crystal  case  functional  remark  result
clean TiN(100)  surface Ti atom (bonded to 5 N, and to N of the adsorbate; 0.1 Å below the adsorbate-free surface's top heavy atom) beside intact adsorbed SiH3(NMe2), θ = 0.86 nm⁻²  PBEsol ΔSCF on r2SCAN+rVV10 geometries  its lab check passed, but had no case like this; its calibration, in a metal, may not carry over  core-level Ti 2p3/2 binding energy (from the Fermi level, calibrated to one measured line) 454.77 eV
bare anatase-phase TiO2 (101) substrate  surface Ti atom (bonded to 5 O, and to I of the adsorbate; 0.8 Å below the adsorbate-free surface's top heavy atom; one of 2 alike) beside intact adsorbed SiH2I2, θ = 0.86 nm⁻²  PBEsol ΔSCF on r2SCAN+rVV10 geometries  its lab check passed, but had no case like this; its calibration, in a metal, may not carry over; at best metastable, as a reacted form is lower; less sure for a transition metal in a compound  core-level Ti 2p3/2 binding energy (from the vacuum level of the adsorbate-free surface, calibrated to one measured line) 462.84 eV
bare C54-TiSi2(001)  surface Ti atom (bonded to 8 Si, and to N of the adsorbate; 0.2 Å above the adsorbate-free surface's top heavy atom; one of 2 alike) beside intact adsorbed ZrCp(NMe2)3, coverage 0.64 per nm²  RPBE ΔSCF on r2SCAN+rVV10 geometries  its lab check passed, but had no case like this; the thin slab distorts; the surface is metastable, as it has a lower form; its calibration, in a metal, may not carry over; at best metastable, as a reacted form is lower  core-level Ti 2p3/2 binding energy (from the Fermi level, calibrated to one measured line) 454.11 eV